Simulation summary

crystal  space group  theory  result
LaHfB₄  P6/mmm  r²SCAN  average Bader charge of La 1.10 e; average Bader charge of Hf 1.83 e; average Bader charge of B -0.73 e
Ni₂CoFe₃(PO₄)₆  R3  r2SCAN+U  average Bader charge of Ni 1.47 e; average Bader charge of Co 1.89 e; average Bader charge of Fe 2.07 e; average Bader charge of P 3.90 e; average Bader charge of O -1.44 e
Na₂BeS₂  Ibam  r²SCAN  average Bader charge of Na 0.86 e; average Bader charge of Be 1.67 e; average Bader charge of S -1.69 e
Li3PO4  Pnma  r²SCAN  average Bader charge of Li 0.90 e; average Bader charge of P 3.87 e; average Bader charge of O -1.64 e
Ti₂IrCu  Cmcm  r²SCAN  average Bader charge of Ti 1.45 e; average Bader charge of Ir -2.10 e; average Bader charge of Cu -0.79 e
olivine-type lithium cobalt phosphate  -  r2SCAN+U  average Bader charge of Li 0.91 e; average Bader charge of Co 1.48 e; average Bader charge of P 3.86 e; average Bader charge of O -1.56 e
RhPdPtCu  P4mm  r²SCAN  average Bader charge of Rh 0.17 e; average Bader charge of Pd -0.16 e; average Bader charge of Pt -0.31 e; average Bader charge of Cu 0.31 e
Ru₂Ir  Pnma  r²SCAN  average Bader charge of Ru 0.16 e; average Bader charge of Ir -0.33 e